crystal	space group	system	functional	result
zincblende AsGa	#216	(001)-plane biaxial strain: +4.5%, cell clamped out of plane	PET-MAD-S 1.6+D3(BJ) (machine-learned potential)	energy relative to the unstrained cell 38.22 meV/atom; mean in-plane stress, positive in tension 5.560 GPa
ordered Mg0.75Zn0.25O	#221	-2% biaxial strain parallel to (001)	DFT-r2SCAN	energy relative to the unstrained cell 9.107 meV/atom; mean in-plane stress, positive in tension -7.665 GPa
zincblende SeZn	-	+2% biaxial strain parallel to (111)	rSCAN	energy relative to the unstrained cell 6.825 meV/atom; mean in-plane stress, positive in tension 2.595 GPa
calcium carbide CaC2	#139	+2.4% biaxial strain parallel to (100)	PET-OMAD-S (machine-learned potential)	energy relative to the unstrained cell 9.456 meV/atom; mean in-plane stress, positive in tension 3.846 GPa
potassium platinum bromide K2PtBr4	#123	+1% biaxial strain parallel to (001)	PET-MAD-S 1.6 (machine-learned potential)	energy relative to the unstrained cell 0.733 meV/atom; mean in-plane stress, positive in tension 0.318 GPa
zinc-blende AlAs	F-43m	+0.8% uniaxial strain along [001]	GFN1-xTB (tight binding)	energy relative to the unstrained cell 0.187 meV/atom; uniaxial stress, positive in tension 0.376 GPa
C2SiZr	#156	-3% biaxial strain parallel to (0001)	MACE-MPA-0 (machine-learned potential)	energy relative to the unstrained cell 14.88 meV/atom; mean in-plane stress, positive in tension -5.857 GPa
Pd	Fm-3m	+1.2% uniaxial strain along [001]	GFN1-xTB (tight binding)	energy relative to the unstrained cell -0.060 meV/atom; uniaxial stress, positive in tension 0.106 GPa
B4 OZn	-	+2.4% biaxial strain parallel to (0001)	PET-MAD-S 1.6 (machine-learned potential)	energy relative to the unstrained cell 9.157 meV/atom; mean in-plane stress, positive in tension 5.068 GPa
nickeline (AsNi)	-	ε = +1.5% along [0001], all other strain components zero	CHGNet 0.3.0 (machine-learned potential)	energy relative to the unstrained cell 1.638 meV/atom; uniaxial stress, positive in tension 2.361 GPa
hcp Mg	#194	-3% biaxial strain parallel to (0001)	MEAM (force field)	energy relative to the unstrained cell 11.12 meV/atom; mean in-plane stress, positive in tension -2.749 GPa
ordered Ge0.25Si0.75	#156	(0001)-plane biaxial strain: +1.6%, cell clamped out of plane	PET-OMat-S (machine-learned potential)	energy relative to the unstrained cell 6.513 meV/atom; mean in-plane stress, positive in tension 3.029 GPa
hexagonal InN	-	+3% biaxial strain parallel to (0001)	PBE+D4	energy relative to the unstrained cell 20.14 meV/atom; mean in-plane stress, positive in tension 6.488 GPa
tetragonal GeO2	-	+1% biaxial strain parallel to (001)	PBE+D3(BJ)	energy relative to the unstrained cell 1.894 meV/atom; mean in-plane stress, positive in tension 3.047 GPa
ordered Ga0.5Al0.5P	#156	uniaxial [0001] strain of +2%	DFT-PBE	energy relative to the unstrained cell 4.094 meV/atom; uniaxial stress, positive in tension 3.107 GPa
F6NaSb	#225	uniaxial [111] strain of +1.5%	DFT-r2SCAN	energy relative to the unstrained cell 0.110 meV/atom; uniaxial stress, positive in tension 0.176 GPa